{"formula": "α-quartz SiO2", "sg": "P3221", "case": "Ge_Si-Cu_i, charge +2, spin 1/2, about C1 symmetry, nucleus: O with 2 Si at 1.65 to 1.67 Å and 1 Cu at 2.24 Å, 2.24 Å from the atom with the most spin", "xc": "r2SCAN on HSE06 geometries", "remark": "the sign means little, as η is near 1", "quadrupole coupling eQVzz/h of ¹⁷O [MHz]": -4.31}
{"formula": "o-HfO2", "sg": "Pca21", "case": "La_Hf-Ta_Hf, charge -3, spin 1/2, about C1 symmetry, nucleus: O with 1 Ta at 2.05 Å, 2 Hf at 2.07 Å and 1 La at 2.57 Å, 2.05 Å from the atom with the most spin", "xc": "PBEsol on HSE06 geometries", "remark": "the electron may be partly the host's own; the sign means little, as η is near 1", "quadrupole coupling eQVzz/h of ¹⁷O [MHz]": -1.23}
{"formula": "gallium nitride GaN", "case": "In_Ga-F_i, in its lowest form at each charge", "xc": "HSE", "remark": "not checked against measurements", "change in formation energy at a hydrostatic volume change of -1.5% (charge -1, Fermi level at the valence band top) [meV]": 285, "change in formation energy at a hydrostatic volume change of +1.5% (charge -1, Fermi level at the valence band top) [meV]": -275, "change in formation energy at -2% biaxial strain in the (001) plane (charge -1, Fermi level at the valence band top) [meV]": 543, "change in formation energy at +2% biaxial strain in the (001) plane (charge -1, Fermi level at the valence band top) [meV]": -659, "change in formation energy at -1% strain under uniaxial stress along [100] in the most favourable orientation (charge -1, Fermi level at the valence band top) [meV]": 51, "change in formation energy at +1% strain under uniaxial stress along [100] in the most favourable orientation (charge -1, Fermi level at the valence band top) [meV]": -132}
{"formula": "dimerized Si(100) (2×1) fully covered by OH/H pairs, one per dimer, with the OH groups in line along one side of the row", "case": "Cl atom (bonded to In; one of 3 alike) of intact adsorbed InCl3, coverage 0.85 per nm²", "xc": "PBEsol ΔSCF on r2SCAN+rVV10 geometries", "remark": "not checked against measurements; the surface is metastable, as it has a lower form; less sure, as electrons probably drifted into a level that the hole pulls down", "core-level Cl 2p3/2 binding-energy shift (relative to Cl bonded to In in gaseous InCl3) [eV]": -2.27}
{"formula": "the reaction N2H4* → 2 NH2* on Ru(10-15) precovered with 0.6 cymene per nm²", "case": "1.69 nm² cell, cymene: p-cymene", "xc": "rev-vdW-DF2", "remark": "this method missed its lab check on clean surfaces' barriers; the search may have missed a lower arrangement of the layer; the clean surface's cell may differ in width", "energy of the transition state less that on the clean surface, both relative to the gas [eV]": 0.32}
{"formula": "theta-Al2O3", "case": "Mg_Al-N_O, in its lowest form at each charge", "xc": "DD-r2SCAN", "remark": "not checked against measurements", "lowest principal value of the elastic dipole (positive if it expands the crystal) (charge 0) [eV]": -5.2, "middle principal value of the elastic dipole (positive if it expands the crystal) (charge 0) [eV]": 14.4, "highest principal value of the elastic dipole (positive if it expands the crystal) (charge 0) [eV]": 18.5}
{"formula": "aqueous cleavage of the Si-O bond of Si(CH3)2-O in the ring Si(CH3)2O(SiH2O)3 (a cluster model of a low-k organosilicate) by water (helped by H3PO4)", "case": "3 further explicit waters, etchant at 1 mol/L, direct path with no adduct", "xc": "ωB97M-V/C-PCM//B3LYP-D4", "remark": "this method missed its lab check", "Gibbs energy of the reactant complex relative to the separated reactants (25 °C) [kJ/mol]": 26.6, "Gibbs energy of the transition state relative to the separated reactants (Si-O forms, Si-O breaks and 2 H transfers, 25 °C) [kJ/mol]": 112.3, "Gibbs energy of the product complex relative to the separated reactants (25 °C) [kJ/mol]": 34.1}
{"formula": "a-InGaZnO (In:Ga:Zn = 2:3:1)", "case": "In atom (bonded to 6 O; 3.80 Å from the defect) at an O vacancy holding one H (charge +1; as H on metal; the missing O was bonded to 2 In and 2 Ga; nearest metals Ga at 1.9 Å, In at 2.3 Å, Ga at 2.5 Å, In at 2.8 Å and Ga at 3.6 Å)", "xc": "HSE06 on r2SCAN geometries", "remark": "such values missed their lab check, which had only other elements; a learned potential made the glass", "quadrupole coupling C_Q of ¹¹⁵In [MHz]": 215}
{"formula": "bare Mo(211) following nitrogen adsorption, 4.1 × 10¹⁴ cm⁻² N added", "case": "reaction N(g) → N(surface), 0.97 nm² cell", "xc": "rev-vdW-DF2//r2SCAN+rVV10", "remark": "r2SCAN+rVV10 missed its lab check; a rebuilt layer, which a real surface needn't reach; r2SCAN+rVV10's magnetism here may be an artefact", "mean reaction energy (from zero up to this coverage) [eV]": -6.74}